Computed values

compound, system, theory, remark, result
the reaction H2O* → OH* + H* on Ir(211) precovered with 1.6 hfac per nm², "1.82 nm² cell, hfac: hexafluoroacetylacetonate", RPBE//rev-vdW-DF2, -, activation barrier from the adsorbed reactant 0.74 eV; reverse activation barrier from the separately adsorbed products 1.25 eV
dissociation of adsorbed Al(C₂H₅)Cl₂ into adsorbed AlCl₂ and C₂H₅ on the Al-terminated (110) surface of D0₂₃ ZrAl₃, -, r²SCAN+rVV10//rev-vdW-DF2, the same calculation in rev-vdW-DF2 missed its lab check; no saddle was found on the path; the top lies below the separated reactants or products, energy of the proposed path's top above the adsorbed reactant 0.30 eV; energy of the proposed path's top relative to the gas-phase reactant -1.81 eV
monoclinic (P21/c) ZrO₂ with La on 3.12% of cation sites and H on 1.56% of anion sites, "stress-free, Zr₃₁LaO₆₃H SQS supercell, one configuration", DFT (r2SCAN), not checked against measurements, theoretical band gap (counting any defect levels) 4.18 eV
GaN, "As–Fe defect pair (As_N–Fe_Ga), charge 0, spin 5/2, about C3v symmetry, nucleus: Ga with 4 N at 1.93 to 1.97 Å, 2.89 Å from the atom with the most spin, mean of 3 alike", r²SCAN on HSE06 geometries, -, quadrupole coupling eQVzz/h of ⁶⁹Ga -7.66 MHz; net spin on the atom (in its Voronoi cell) 0.007 electrons